Formula	Symmetry	Theory	Remark	Formation enthalpy [eV/atom]	experiment
Y₆GeTe₃Se₂	C2/m	MACE-MPA-0 (machine-learned potential)	-	-1.50	-
Zn₄SnO₅	Immm	BEEF-vdW	doubtful: it includes the strain energy of another functional's geometry	-1.14	-
BiAu₂Cs₄P	Amm2	vdW-DF-cx	doubtful: it includes the strain energy of another functional's geometry	-0.47	-
Pt₃NiZr₄Ge₄	Pm	SCAN	doubtful: it includes the strain energy of another functional's geometry	-1.14	-
Cr2N	Pbcn	OFR2	-	-0.44	Cr2N (P-31m): formation enthalpy -114 kJ/mol (298 K)
Ni8AgAu3	P-6m2	r²SCAN	-	0.27	-
Y₂S₂Te	Immm	rev-vdW-DF2	-	-2.02	-
PtRhScLi	F4̄3m	PET-MAD-S 1.6 (machine-learned potential)	-	-0.88	-